With r2SCAN on r2SCAN+rVV10 geometries, we obtain for a free-standing (001) film of 12 cation layers cut from monoclinic (P21/c) Hf0.5Zr0.5O2 (Hf and Zr in alternate planes, bare) (remark: not checked against measurements) a surface energy γ (mean of both faces) of 1.67 J/m^2, an E − E(bulk monoclinic P21/c) of 231.6 meV per cation, a ΔE_bulk of the parent phase relative to the m-phase (P21/c) of 0.3 meV per cation and an absolute value of the vacuum-level discontinuity across the film of 0.29 eV.

With r2SCAN on r2SCAN+rVV10 geometries, we obtain for a free-standing (100) film of 6 cation layers cut from antipolar orthorhombic (Pbca) ZrO2 (indexed on a 10.1 × 5.3 × 5.1 Å cell, at +3% biaxial strain, bare) (remark: not checked against measurements; it may have no barrier to the lower form; only metastable) a surface energy γ (mean of both faces, relative to the equally strained crystal) of 1.69 J/m^2, a formation energy from unstrained monoclinic (P21/c) bulk of 602.4 meV per cation and an absolute value of the vacuum-level discontinuity across the film of 0.00 eV.

With optB88-vdW//rev-vdW-DF2, we obtain for the (101) surface plane of hafnium monosilicide (HfSi) (space group No. 62) (outer planes as cut: Si/Hf/Hf/Hf at depths of 0.0/0.1/1.1/1.5 Å, axes: 6.9 × 3.8 × 5.2 Å) (remark: not checked against measurements) a surface energy γ (at mid-range chemical potentials) of 2.62 J/m^2.

Calculations on a freestanding (111)-oriented monoclinic HfO₂ (P21/c) thin film with a thickness of 5 cation layers (HCl adsorbed on both faces, 3 per 49 Å² on each) with r2SCAN on r2SCAN+rVV10 geometries (remark: not checked against measurements) yield a surface energy γ (mean of both faces, relative to the crystal and free HCl at 0 K) of 0.16 J/m^2, a relative energy (references: bulk monoclinic P21/c and free HCl, 0 K) of 47.2 meV per cation and an average adsorption energy E_ads per HCl molecule, referenced to the clean slab (negative if favourable) of -1.346 eV.

Calculations on a free-standing TiO₂(100) thin film (rutile, P42/mnm, 6 cation layers) (2 by 2 cell, each surface having taken up 3 HCl for every 54 Å²) with LDA on r2SCAN+rVV10 geometries (remark: not checked against measurements) yield a surface energy γ (mean of both faces, relative to the crystal and free HCl at 0 K) of -0.03 J/m^2 and an average adsorption energy E_ads per HCl molecule, referenced to the clean slab (negative if favourable) of -1.237 eV.

Calculations on an unsupported (0001) slab of corundum-type α-Al₂O₃ (space group R3̄c) containing 7 cation layers (indexing cell: 4.8 × 4.8 × 13.0 Å, supercell: 2×2, surfaces: bare) with one-shot HSE06 on r2SCAN+rVV10 orbitals and geometries (remark: not checked against measurements) yield a surface energy γ (mean of both faces) of 1.75 J/m^2 and an energy relative to the bulk α (corundum, R-3c) phase of 304.1 meV per cation.

Calculations on a free-standing (11-20) film of 10 cation layers cut from wurtzite (P63mc) ZnO (bare) with LDA on r2SCAN+rVV10 geometries (remark: not checked against measurements) yield a surface energy γ (mean of both faces) of 1.22 J/m^2, an E − E_bulk(wurtzite, P63mc) of 221.4 meV per cation and an absolute value of the vacuum-level discontinuity across the film of 0.00 eV.